Simulation summary

HSE06+D3(BJ)//r2SCAN+rVV10 run on 2-atom Ag cluster on the β-Si₃N₄(10-10) surface terminated by 4.5 NH₂ and 4.5 NH per nm², without surface reaction (remark: the same calculation in r2SCAN+rVV10 missed its lab check; may include a change of the surface itself) finished: energy change on going from the flat-lying to the heaped or upright form = 0.35 eV
r2SCAN+rVV10 run on Fe_3 cluster on α-cristobalite SiO₂(101) (2.4 OSiMe3/nm², 2.4 OH/nm²), without surface reaction (remark: this method missed its lab check; may include a change of the surface itself; an atom lies within the surface; rests on an intact structure that is metastable against reacting with the surface) finished: energy change on going from the flat-lying to the heaped or upright form = -0.24 eV
r2SCAN+rVV10 run on a 5-atom Pd cluster on hydroxylated monoclinic HfO2(-111), with 2.3 terminal OH and 2.3 bridging OH per nm², unreacted with the surface (remark: this method missed its lab check) finished: energy change on going from the flat-lying to the heaped or upright form = -0.68 eV
GGA-PBEsol run on supported Mg_6 cluster on 1L PtSe₂ (1T polytype), without surface reaction (remark: the same calculation in r2SCAN+rVV10 missed its lab check; a larger cell may hold a lower, longer shape; rests on an intact structure that is metastable against reacting with the surface; the flat form isn't level) finished: energy change on going from the flat-lying to the heaped or upright form = -0.27 eV
r2SCAN+rVV10 run on Bi_2 on Si(111):CH₃, one CH₃ per outermost Si atom, without surface reaction (remark: this method missed its lab check) finished: energy change on going from the flat-lying to the heaped or upright form = 0.08 eV
RPBE run on 4-atom Au cluster on TiN(111) terminated by a complete F layer at the positions of the next N layer, without surface reaction (remark: the same calculation in r2SCAN+rVV10 missed its lab check; a larger cell may hold a lower, longer shape; rests on an intact structure that is metastable against reacting with the surface; an idealized termination) finished: energy change on going from the flat-lying to the heaped or upright form = -0.09 eV
HSE06+D3(BJ)//r2SCAN+rVV10 run on cluster of 4 Re atoms on the bare MgO(100) surface, without surface reaction (remark: the same calculation in r2SCAN+rVV10 missed its lab check; the program warned about an electronic state) finished: energy change on going from the flat-lying to the heaped or upright form = 0.83 eV